36H-SiC, under biaxial strain of +0.5% in the (0001) plane / HISS / computed E_gap: 3.23 eV [experiment: unstrained SiC (α, P63mc): band gap 3.03 eV (0 K, indirect)]
orthorhombic ordered Hg0.2Zn0.8S0.6Se0.4 (Imm2) / r2SCAN / elastic-constant Debye temperature TD: 266.2 K
tetragonal SrLaVO4 (I4mm) / HSE06 (remark: doubtful: it includes the strain energy of another functional's geometry) / energy difference ΔE with respect to the Cmmm phase: 4.20 meV per atom
monoclinic CrF5 (C2/m), fixed MoF5 cell / LDA / computed E_gap: 0.00 eV
tetragonal La2Ir3CuTl4 (P-4m2) / PET-OMat-S (machine-learned potential) / V/N: 23.3 Å³/atom
tetragonal TaW4 (I4/m) / PBEsol / computed E_gap: 0.00 eV
orthorhombic Ag2O (Pnma) / PBEsol / power reflection coefficient at 589 nm: 34.69 % / refractive index at 589 nm: 2.891 / absorption index k at 589 nm: 1.601 / refractive index at 193 nm: 1.412 / absorption index k at 193 nm: 1.305 [experiment: Ag2O (Pn-3m): refractive index 2.7]
monoclinic MgAgAlSe3 (Cm) / PET-OMat-S+D3(BJ) (machine-learned potential) / minimum optical phonon frequency ω_min at the Γ point (imaginary modes negative): 31.72 cm⁻¹
hexagonal BaSn2 (P6/mmm) / PBEsol+SOC / density of electronic states g(E) within roughly 0.2 eV on either side of the Fermi level: 0.543 states/eV per atom
C6H12Te2 (P-1) / r2SCAN+D3(BJ) / harmonic average of the effective mass of holes over crystal directions: 2.439 m_e
tetragonal PtAu4Li4 (I4/mmm) / vdW-DF3-opt2 (remark: doubtful: it includes the strain energy of another functional's geometry) / ΔEf: -0.50 eV/atom
monoclinic SrCu2Se2 (C2/c) / PET-OMat-S (machine-learned potential) / minimum optical phonon frequency ω_min at the Γ point (imaginary modes negative): 38.30 cm⁻¹